DFT results

- rubidium thallium iron chloride (RbTlFe2Cl8) in C2/m: r²SCAN+U+rVV10 hole mass mh at 10 degrees from [101] 3.4 m_0, m*h,b 7.1 m_0, hole mass mh at 7 degrees from [10−1] 14 m_0
- O8P2RbRh in C2/m: r²SCAN hole effective mass at 7 degrees from the direction perpendicular to the bc plane 7.2 m_0, m*h,b 8.1 m_0, effective mass of holes at 7° to the c-axis 35 m_0
- CuK4O2RbSe in P4/mmm: r²SCAN+rVV10 hole effective mass in the ab plane 3.7 m_0, hole effective mass along the c axis 21 m_0
- CoK2O12P4 in Cc: r²SCAN+U effective mass of holes at 2° to the c-axis 8.1 m_0, m*h,b 34 m_0, hole effective mass at 2 degrees from the direction perpendicular to the bc plane 46 m_0
- KBaPO4 in Pnma: r²SCAN hole effective mass along the c axis 4.7 m_0, m*h,b 5.9 m_0, effective hole mass parallel to a 6.0 m_0
- manganese selenite in Pnma: r²SCAN+U m*h,b 3.6 m_0, effective hole mass parallel to a 3.7 m_0, hole effective mass along the c axis 5.7 m_0
- BaUZrO6 in P-31c: r²SCAN hole effective mass in the ab plane 2.5 m_0, hole effective mass along the c axis 3.9 m_0
- copper magnesium sulfide (Cu2MgS2) in P-3m1: r²SCAN hole effective mass in the ab plane 1.6 m_0, hole effective mass along the c axis 0.51 m_0
- francium silver fluoride (Fr3AgF4) in Immm: r²SCAN hole effective mass along the c axis 37 m_0
- Bi3TiNbO9 in I4mm: r²SCAN hole effective mass in the ab plane 0.90 m_0
- B9HgRb2Se9 in P-1: r²SCAN hole mass mh at 2 degrees from [011] 1.2 m_0, hole mass mh at 12 degrees from [01−1] 7.3 m_0, hole effective mass at 11 degrees from the direction perpendicular to the bc plane 15 m_0
- potassium lanthanum manganese telluride (KLaMnTe3) in Cmcm: r²SCAN+rVV10 m*h,b 1.1 m_0, hole effective mass along the c axis 2.8 m_0, effective hole mass parallel to a 2.8 m_0
- sodium cadmium fluoride (NaCdF4) in P2_1/c: r²SCAN effective mass of holes at 7° to the c-axis 3.2 m_0, m*h,b 5.6 m_0, hole effective mass at 7 degrees from the direction perpendicular to the bc plane 13 m_0
- O5SrTeZn in C2/c: r²SCAN m*h,b 1.9 m_0, effective hole mass mh parallel to [101] 3.0 m_0, hole mass mh at 4 degrees from [10−1] 4.5 m_0
- Rb2Co2O3 in Pnma: r²SCAN+U m*h,b 2.5 m_0, hole effective mass along the c axis 3.9 m_0
- PdCl5 in P-1: r²SCAN+rVV10 m* of holes at 13° from the a-axis 0.83 m_0, effective mass of holes at 15° to the c-axis 4.3 m_0, hole effective mass at 5° from the normal to the ac plane 8.3 m_0
- rubidium holmium sulfide (RbHoS2) in R-3m: r²SCAN+rVV10 hole effective mass in the ab plane 0.61 m_0, hole effective mass along the c axis 4.4 m_0
- 2H-LiNbSe2 in P6_3/mmc: r²SCAN hole effective mass in the ab plane 0.64 m_0, hole effective mass along the c axis 0.73 m_0
- Cu2NiO24P6Ti3 in P1: r²SCAN+U effective hole mass along a direction 5 degrees from the crystallographic b axis 5.0 m_0, hole mass mh at 25 degrees from [10−1] 26 m_0, effective hole mass along a direction tilted 11° from the normal to the a–b plane 45 m_0
- K2LiBO3 in C2: r²SCAN effective mass of holes at 2° to the c-axis 4.2 m_0, m*h,b 40 m_0
- Sr2CuO2F in R-3m: r²SCAN hole effective mass in the ab plane 13 m_0
- C14H18Cl2N2O2Ti in Cc: r²SCAN+rVV10 m* of holes at 5° from the a-axis 4.7 m_0, m*h,b 22 m_0, effective hole mass along a direction tilted 5° from the normal to the a–b plane 34 m_0
- Sr2ScCrO6 in C2/m: r²SCAN+U hole effective mass at 2 degrees from the direction perpendicular to the bc plane 1.7 m_0, m*h,b 3.0 m_0, effective mass of holes at 2° to the c-axis 4.8 m_0
- Tl5SbO5 in Cmc21: r²SCAN effective hole mass parallel to a 1.7 m_0, hole effective mass along the c axis 2.8 m_0, m*h,b 3.4 m_0